compound; symmetry; case; theory; remark; result
Sr2MgAg3Al4; P-4m2, no. 115; neutral Vac_Al (site 3 of 3), 30-atom cell, from the pure elements; r2SCAN meta-GGA; doubtful: it includes the strain energy of another functional's geometry; E_form 0.24 eV
SrCaSi2N2; P2_1/m, no. 11; -; PET-OMat-S (machine-learned potential); -; B0 66 GPa
Lu2Ni2In (100) surface; P4/mbm, no. 127; 7.2 Å film; HSE06 hybrid DFT; doubtful: it includes the strain energy of another functional's geometry; E_surf 1.43 J m-2
L12 TaIr3 (311) surface; -; 4.7 Å film; r2SCAN meta-GGA; -; mean density of states in a window of roughly ±0.2 eV centred on EF 0.808 states/eV per atom